First-principles data

Within MACE-MPA-0 (machine-learned potential), As2O2Se (I4/mmm, tetragonal) is found to have a C11 of 148.5 GPa, a C12 of 127.0 GPa, a C13 of 39.93 GPa, a C33 of 116.4 GPa and a C44 of -2.51 GPa.
Within mBEEF, Zr2NiZn (P4/mmm) is found to have an electronic density of states near the Fermi level (within about 0.2 eV) of 1.058 states/eV per atom and an average electron speed at the Fermi level of 2.572 10⁵ m/s.